First-principles data

Within PBE0-D3(BJ)//ωB97X-D3(BJ), the gas-phase reaction e + RuO(OH)2 → Ru(OH)2 + O⁺ + 2e (remark: not checked against measurements; a ground state's spin is unsure) is found to have a thermochemical threshold energy at 0 K of 18.41 eV.
the gas-phase dissociative ionization e⁻ + Si(SiMe3)Cl3 → Si(SiMe3)Cl2 + Cl⁺ + 2 e⁻ was studied in r2SCAN-D4//ωB97X-D3(BJ) (remark: not checked against measurements), where its thermochemical threshold energy at 0 K equals 17.54 eV.
the gas-phase dissociative electron attachment e⁻ + Mo(C4H6)(CO) → Mo(CO)⁻ + 1,3-C4H6 (ligand: butadiene) was studied in ωB97M-V//ωB97X-D3(BJ) (remark: not checked against measurements; a ground state's spin is unsure; spin-contaminated), where its thermochemical threshold energy at 0 K equals 1.96 eV.
the fragmentation of an isolated Co(SiH3)(CO)4 molecule into Co(CO)4⁻ and SiH3 upon electron attachment was studied in PBE0-D3(BJ)//ωB97X-D3(BJ) (remark: not checked against measurements; the double hybrid and the other functionals disagree), where its thermochemical threshold energy at 0 K equals -0.24 eV.
the gas-phase dissociative ionization e⁻ + Me2C=CH2 → CH3CCH2⁺ + CH3 + 2 e⁻ (parent molecule: isobutene) was studied in B2GP-PLYP-D3(BJ)//ωB97X-D3(BJ) (remark: this method's mean absolute error is over its lab check's limit), where its thermochemical threshold energy at 0 K equals 11.60 eV.
the gas-phase dissociative ionization e⁻ + Si(nBu)Cl3 → Si(nBu)Cl2⁺ + Cl + 2 e⁻ was studied in ωB97M-V//ωB97X-D3(BJ) (remark: not checked against measurements), where its thermochemical threshold energy at 0 K equals 11.52 eV.
Within CCSD(T)//ωB97X-D3(BJ), the gas-phase ion-pair formation e⁻ + SiH3(dmae) → SiH2(dmae)⁺ + H⁻ + e⁻ (dmae: 2-dimethylaminoethoxo) (remark: not checked against measurements) is found to have a thermochemical threshold energy at 0 K of 7.47 eV.
Within B2GP-PLYP-D3(BJ)//ωB97X-D3(BJ), the gas-phase dissociative ionization e⁻ + CHF2Br → CF2Br + H⁺ + 2 e⁻ (remark: this method's mean absolute error is over its lab check's limit) is found to have a thermochemical threshold energy at 0 K of 17.75 eV.
Within B2GP-PLYP-D3(BJ)//ωB97X-D3(BJ), the gas-phase ion-pair formation e⁻ + GeCl(NMe2) → GeCl⁺ + NMe2⁻ + e⁻ (remark: not checked against measurements) is found to have a thermochemical threshold energy at 0 K of 10.28 eV.
Within B2GP-PLYP-D3(BJ)//ωB97X-D3(BJ), the fragmentation of an isolated MnI(CO)4 molecule into MnI(CO)3⁻ and CO upon electron attachment (remark: not checked against measurements; the double hybrid and the other functionals disagree; spin-contaminated) is found to have a thermochemical threshold energy at 0 K of -0.18 eV.
Within ωB97M-V//ωB97X-D3(BJ), the gas-phase dissociative electron attachment e⁻ + SiMe3(NHtBu) → SiMe2(NHtBu)⁻ + CH3 (remark: not checked against measurements) is found to have a thermochemical threshold energy at 0 K of 3.04 eV.
Within ωB97M-V//ωB97X-D3(BJ), gas-phase dissociative attachment (e + Y(OH)3 → OH⁻ + Y(OH)2) (remark: not checked against measurements) is found to have a thermochemical threshold energy at 0 K of 3.65 eV.
the gas-phase reaction e + VOF2 → VOF + F⁺ + 2e was studied in r2SCAN-D4//ωB97X-D3(BJ) (remark: not checked against measurements), where its thermochemical threshold energy at 0 K equals 23.57 eV.
Within PBE0-D3(BJ)//ωB97X-D3(BJ), the gas-phase dissociative ionization e⁻ + SOF3 → SOF2 + F⁺ + 2 e⁻ (remark: not checked against measurements) is found to have a thermochemical threshold energy at 0 K of 18.52 eV.
Within r2SCAN-D4//ωB97X-D3(BJ), the gas-phase dissociative ionization e⁻ + CH2FBr → CHFBr + H⁺ + 2 e⁻ is found to have a thermochemical threshold energy at 0 K of 17.59 eV.
Within CCSD(T)//ωB97X-D3(BJ), the gas-phase dissociative electron attachment e⁻ + Te(OMe) → Te + OCH3⁻ (remark: not checked against measurements) is found to have a thermochemical threshold energy at 0 K of 0.60 eV.
the reaction SiHFClI(g) + e⁻ → SiHClI⁺(g) + F⁻(g) + e⁻ was studied in ωB97M-V//ωB97X-D3(BJ) (remark: not checked against measurements), where its thermochemical threshold energy at 0 K equals 10.66 eV.
the gas-phase reaction e + AlH2 → AlH + H⁺ + 2e was studied in B2GP-PLYP-D3(BJ)//ωB97X-D3(BJ) (remark: not checked against measurements), where its thermochemical threshold energy at 0 K equals 15.62 eV.
Within PBE0-D3(BJ)//ωB97X-D3(BJ), the gas-phase dissociative electron attachment e⁻ + CF3CF2CHF2 → n-C3F7 + H⁻ (parent molecule: 1,1,1,2,2,3,3-heptafluoropropane) (remark: not checked against measurements) is found to have a thermochemical threshold energy at 0 K of 3.55 eV.
the gas-phase dissociative electron attachment e⁻ + Zr(OMe)4(OH2) → Zr(OMe)3(OH2) + OCH3⁻ was studied in r2SCAN-D4//ωB97X-D3(BJ) (remark: not checked against measurements), where its thermochemical threshold energy at 0 K equals 3.25 eV.
Within CCSD(T)//ωB97X-D3(BJ), the gas-phase reaction e + GaH2 → GaH + H⁺ + 2e (remark: not checked against measurements) is found to have a thermochemical threshold energy at 0 K of 15.23 eV.
Within PBE0-D3(BJ)//ωB97X-D3(BJ), the gas-phase dissociative ionization e⁻ + SiF3I → SiF2I⁺ + F + 2 e⁻ (remark: not checked against measurements) is found to have a thermochemical threshold energy at 0 K of 14.68 eV.
the gas-phase DEA reaction OsOF2 + e⁻ → OsF2 + O⁻ was studied in B2GP-PLYP-D3(BJ)//ωB97X-D3(BJ) (remark: not checked against measurements), where its thermochemical threshold energy at 0 K equals 4.44 eV.
Within B2GP-PLYP-D3(BJ)//ωB97X-D3(BJ), the gas-phase dissociative electron attachment e⁻ + MeCHO → CH2CHO⁻ + H (parent molecule: acetaldehyde) (remark: not checked against measurements) is found to have a thermochemical threshold energy at 0 K of 2.20 eV.